{"formula": "clean silicon (001) surface with a 2×1 reconstruction", "case": "reaction SiH2(g) → SiH2* (addition to dangling bonds; the Si atom bridges the two sites) at neighbouring atoms of two dimers in one row (bare Si and bare Si), 2.36 nm² cell", "xc": "RPBE//r2SCAN+rVV10", "remark": "r2SCAN+rVV10 missed its lab check on barriers; a lower path may exist; a state with two lone dangling bonds may have a lower, spin-polarized form", "activation barrier relative to the adsorbed state [eV]": 1.05, "Ea,rev [eV]": 0.84}
{"formula": "4H-SiC(0001) with all surface Si atoms passivated by one OH each", "case": "etch step (*C)3Si(OH) + HCl(g) → (*C)3SiCl + H2O(g) (HCl replacing OH), 0.98 nm² cell", "xc": "r2SCAN+rVV10", "remark": "this method missed its lab check on barriers; on the hexagonally stacked one of this polytype's two terraces; the saddle may be that of another motion", "activation barrier relative to the adsorbed reactants [eV]": 2.65, "transition-state energy relative to the separated reactants [eV]": 2.31, "reverse activation barrier with respect to the adsorbed final state [eV]": 2.39}